With r²SCAN, we obtain for a neutral Sr antisite on the Mg site (Sr$_{Mg}$) (5-fold site) in Sr$_2$Mg$_3$GaSn$_4$ (No. 115) (30-atom cell) a D(E) averaged from about 0.4 eV below to about 0.4 eV above E$_F$ of 0.242 states/eV per atom.